Calculated properties

At the PBE level, B2 CoTi shows a total magnetic moment per atom of 0.4 μB per atom.